We ran r2SCAN+rVV10//rev-vdW-DF2 on the reaction MoI* + H* → Mo* + HI* on Si-terminated hexagonal MoSi2(10-11) (remark: this method puts whole depositions too far uphill) and found that its reaction energy relative to isolated adsorbed species, without coadsorbate interactions is 2.77 eV.

We ran ωB97M-V//ωB97X-D3(BJ) on the electron-attachment-induced fragmentation of vapor-phase SnH$_3$(NH$_2$) into SnH$_2$(NH$_2$)⁻ and neutral H (remark: not checked against measurements) and found that its thermochemical reaction threshold ΔE(0 K) is 1.31 eV.

When *PH$_2$ → *PH + *H on the Ni/Si-terminated NiSi(111) facet is calculated with RPBE//rev-vdW-DF2 (remark: the surface itself rearranges), the E$_{TS}$ − E$_{IS}$, with the adsorbed reactant as initial state is 0.42 eV.

When SF$_4$ on clean C54-TiSi$_2$(001) (coverage 0.64 per nm², reacted: split into S (on Si and Ti), 3 × F (on Ti) and F (on Si and Ti), 4 S-F bonds opened) is calculated with optB88-vdW (remark: not checked against measurements; the thin slab distorts; the surface is metastable, as it has a lower form), the reaction energy for chemisorption from the gas, with reaction at the surface (negative = exothermic) is -12.19 eV.

We ran rev-vdW-DF2 on the reaction CHCOH* → CCOH* + H* on Cu(111) (remark: this method missed its lab check) and found that its E$_{TS}$ − E$_{IS}$, with the adsorbed reactant as initial state is 1.77 eV and its apparent activation barrier, referenced to the gas-phase reactant is -0.19 eV.

We ran r2SCAN on an O atom (bonded to 1 In, 1 Ga and 2 Zn; 3.94 Å from the defect) at an O vacancy (charge 0; the missing O was bonded to 1 In, 1 Ga and 2 Zn; nearest metals Ga at 1.7 Å, Zn at 1.8 Å, Zn at 2.3 Å, In at 2.4 Å and Zn at 3.2 Å) in InGaZnO$_4$ with an amorphous structure (remark: such values missed their lab check; a learned potential made the glass; the sign means little, as η is near 1) and found that its electric quadrupole coupling constant C_Q of the O-17 nucleus is 3.47 MHz and its asymmetry parameter of the nuclear quadrupole interaction is 0.97.

When the H-vacancy pair ($\mathrm{H_{i}}$–$\mathrm{v_{P}}$) in InP (indium(III) phosphide) (charge 0, atom: In with 3 P at 2.59 to 2.72 Å and 1 In at 3.07 Å, 2.2 Å from the defect) is calculated with r2SCAN (remark: the vacancy's electrons may be shared out unevenly), the net Bader charge on In in the ground state is 0.58 e and the Δq$_{Bader}$(In) relative to the pristine bulk is -0.24 e.

We ran r2SCAN-D4//ωB97X-D3(BJ) on the gas-phase ion-pair formation e⁻ + BH2(tBu) → BH2⁻ + tBu⁺ + e⁻ (remark: not checked against measurements; a ground state's spin is unsure) and found that its thermochemical reaction threshold ΔE(0 K) is 9.98 eV.